We ran HSE06 on a complex of Au on a lattice site and interstitial Fe in elemental silicon-I (charge 0, spin 3/2, about Cs symmetry, nucleus: Si with 4 Si at 2.35 to 2.41 Å and 1 Fe at 2.64 Å, 2.64 Å from the atom with the most spin) and found that its net spin on the atom (in its Voronoi cell) is 0.008 electrons, its net s spin on the atom (in its PAW sphere) is 0.002 electrons and its net p spin on the atom (in its PAW sphere) is 0.005 electrons.
When SiH4 on Si-terminated NbSi2(10-12) with 16.3 F atoms per nm² preadsorbed (A = 1.53 nm²) is calculated with RPBE//rev-vdW-DF2 (remark: the same calculation in rev-vdW-DF2 missed its lab check on clean surfaces; the surface itself rearranges; it may split as it lands; the layer has a lower arrangement that the search missed; may include a further rebuilding of the surface), the adsorption energy (negative if bound) is 0.13 eV.